First-principles data

[DFT-LDA] tin (No. 221): density of states within about 0.4 eV of the Fermi level = 0.536 states/eV per atom, highest zone-centre vibration of the computed cell = 119.5 cm⁻¹
[GGA-PBEsol] NbW3Si8 (Cmmm), +2% uniaxial strain along [010], other dimensions held: density of states within about 0.4 eV of the Fermi level = 0.245 states/eV per atom, energy relative to the unstrained cell = 8.019 meV/atom, uniaxial stress, positive in tension = 9.388 GPa
[GGA-PBE] ordered PbS0.5Se0.5Te (No. 12): density of states within about 0.4 eV of the Fermi level = 0.473 states/eV per atom
[r2SCAN+rVV10] Fe8Co7Ni (No. 123), -3% (001) biaxial strain: density of states within about 0.4 eV of the Fermi level = 0.487 states/eV per atom, spin polarisation near the Fermi level = -49.85 %, largest spin moment on one atom = 3.043 μB